DFT results

Ta self-diffusion along the Σ5 (310)[001] symmetric tilt grain boundary in bcc Ta; PBEsol (remark: the same calculation in r2SCAN missed its lab check); migration barrier of the Ta vacancy (along [001]) 1.20 eV; migration barrier of the Ta vacancy (along [1-30]) 1.20 eV; migration barrier of the Ta self-interstitial (along [001]) 0.88 eV; migration barrier of the Ta self-interstitial (along [1-30]) 0.88 eV